Within PBEsol+DMFT, Y6NiSiGe (P-6) is found to have a largest long-lived d-shell local moment in the paramagnetic state of 0.067 Bohr magnetons, a maximum short-time (τ = 0) d-shell moment of 1.046 Bohr magnetons and a mass enhancement m*/m of 1.029. Within PBEsol+DMFT, the (11-20) surface of BaFeTeO6 (P312) (5.1 Å film) is found to have a largest long-lived d-shell local moment in the paramagnetic state of 3.770 Bohr magnetons and a maximum short-time (τ = 0) d-shell moment of 3.894 Bohr magnetons. Within PBEsol+DMFT, Mn substituting for Y (17-fold site) in YSi3 (I4/mmm) (1 in 8) is found to have a largest long-lived d-shell local moment in the paramagnetic state of 3.624 Bohr magnetons and a maximum short-time (τ = 0) d-shell moment of 3.757 Bohr magnetons. MnCd6 (Cmcm) was studied in PBEsol+DMFT, where its largest long-lived d-shell local moment in the paramagnetic state equals 3.315 Bohr magnetons and its maximum short-time (τ = 0) d-shell moment equals 3.446 Bohr magnetons. A neutral vacant bismuth site in MgMnBi2S4Cl2 (C2/m) (supercell size: 30 atoms) was studied in PBEsol+DMFT (remark: not the ground state), where its largest long-lived d-shell local moment in the paramagnetic state equals 4.611 Bohr magnetons and its maximum short-time (τ = 0) d-shell moment equals 4.656 Bohr magnetons. Within PBEsol+DMFT, a neutral vacant vanadium site (site 1 of 2) in Ta2WV3C6 (C2/m) (supercell size: 24 atoms) is found to have a largest long-lived d-shell local moment in the paramagnetic state of 0.181 Bohr magnetons and a maximum short-time (τ = 0) d-shell moment of 1.754 Bohr magnetons. Within PBEsol+DMFT, Pt substituting for Mg (site 1 of 2) in Mg3V2O8 (Cmce) (1 in 6) is found to have a largest long-lived d-shell local moment in the paramagnetic state of 0.096 Bohr magnetons and a maximum short-time (τ = 0) d-shell moment of 1.501 Bohr magnetons. Within PBEsol+DMFT, RhAuP2O8 (C2/m) is found to have a largest long-lived d-shell local moment in the paramagnetic state of 0.000 Bohr magnetons and a maximum short-time (τ = 0) d-shell moment of 1.052 Bohr magnetons. Within PBEsol+DMFT, a substitutional phosphorus impurity at the oxygen site (2-fold site) in indium orthovanadate-V (6.25% P substitution) is found to have a largest long-lived d-shell local moment in the paramagnetic state of 1.007 Bohr magnetons and a maximum short-time (τ = 0) d-shell moment of 1.651 Bohr magnetons. Within PBEsol+DMFT, Ir substituting for Al in Cr2AlC MAX phase (P63/mmc) (1 in 8) is found to have a largest long-lived d-shell local moment in the paramagnetic state of 0.405 Bohr magnetons and a maximum short-time (τ = 0) d-shell moment of 1.965 Bohr magnetons. YMnCo4 (F-43m) was studied in PBEsol+DMFT, where its largest long-lived d-shell local moment in the paramagnetic state equals 3.842 Bohr magnetons and its maximum short-time (τ = 0) d-shell moment equals 3.942 Bohr magnetons. Within PBEsol+DMFT, Hf substituting for La (site 1 of 2) in La4MnOSe6 (P63mc) (1 in 8) is found to have a largest long-lived d-shell local moment in the paramagnetic state of 4.783 Bohr magnetons and a maximum short-time (τ = 0) d-shell moment of 4.807 Bohr magnetons. Within PBEsol+DMFT, CoNiB2 (C2/m) is found to have a largest long-lived d-shell local moment in the paramagnetic state of 0.167 Bohr magnetons, a maximum short-time (τ = 0) d-shell moment of 1.415 Bohr magnetons and a mass enhancement m*/m of 1.289. A (110) film of Ti3Sn (about 10 Å thick) was studied in PBEsol+DMFT, where its largest long-lived d-shell local moment in the paramagnetic state equals 0.456 Bohr magnetons, its maximum short-time (τ = 0) d-shell moment equals 1.739 Bohr magnetons and its mass enhancement m*/m equals 1.292. LaCo2SiP (I4mm) was studied in PBEsol+DMFT, where its largest long-lived d-shell local moment in the paramagnetic state equals 0.366 Bohr magnetons, its maximum short-time (τ = 0) d-shell moment equals 1.407 Bohr magnetons and its mass enhancement m*/m equals 1.639. A (010)-oriented surface of KRuPb2O6 (P2_1/c) (film 12.5 angstroms in thickness) was studied in PBEsol+DMFT, where its largest long-lived d-shell local moment in the paramagnetic state equals 1.223 Bohr magnetons and its maximum short-time (τ = 0) d-shell moment equals 1.904 Bohr magnetons.